First-principles data

- Fr$_3$Rb$_2$(O$_2$)$_4$ in C2/m, #12: r2SCAN+rVV10 spontaneous magnetization 0.11 T, spin polarization at the Fermi level -100 %
- triclinic CsAg2IrCl8 in P-1: r2SCAN+rVV10 spontaneous magnetization 0.073 T, spin polarization at the Fermi level -85 %
- C$_{14}$H$_{26}$CoO$_6$ in P$\bar{1}$, #2: r2SCAN+rVV10 spontaneous magnetization 0.091 T
- CsKWF$_6$ in P$\bar{3}$1c, #163: r2SCAN+U spontaneous magnetization 0.11 T
- LaRuPF in P4/nmm, #129: r2SCAN spontaneous magnetization 0.044 T, spin polarization at the Fermi level 16 %
- HfFe$_4$Ga in F$\bar{4}$3m, #216: r2SCAN spontaneous magnetization 1.14 T, spin polarization at the Fermi level -39 %
- KCuVCl$_6$ in C2, #5: r2SCAN+U+rVV10 spontaneous magnetization 0.051 T
- Ba$_2$Eu$_2$SbAsO in I4mm, #107: r2SCAN+rVV10 spontaneous magnetization 0.78 T, spin polarization at the Fermi level 66 %